With r²SCAN, we obtain for the AlBAs₂ (100) surface (P4̄m2) (d_slab = 16.4 Å) an average nearest-neighbour interatomic distance of 2.217 angstrom, a film thickness (nucleus to nucleus) of 15.67 angstrom and a smallest interatomic separation of 2.007 angstrom.
Calculations on the (001) surface of Ti4VN4 (I4/m) (6.3 Å film) with r²SCAN yield an average nearest-neighbour interatomic distance of 2.016 angstrom, a film thickness (nucleus to nucleus) of 4.410 angstrom and a smallest interatomic separation of 1.992 angstrom.
Calculations on the (100) surface of InGaWO6 (P-421m) (9.4 Å film) with HSE yield an average nearest-neighbour interatomic distance of 1.884 angstrom, a film thickness (nucleus to nucleus) of 9.204 angstrom and a smallest interatomic separation of 1.760 angstrom.
With HSE06+D3, we obtain for a sheet of ZrTeS4 (P2/m) (2 layers) an average nearest-neighbour interatomic distance of 2.574 angstrom, a thickness d from the bottommost to the topmost atom of 8.962 angstrom and an average interlayer spacing of 6.037 angstrom.